{"formula": "BeZnGe2As4", "sg": "I-4", "xc": "SevenNet-l3i5 (machine-learned potential)", "ΔEf [eV/atom]": -0.18}
{"formula": "YZr3", "sg": "P-6m2", "xc": "PET-OMat-S (machine-learned potential)", "lowest optical-branch frequency at the BZ center (negative for an imaginary mode) [cm-1]": 66.20}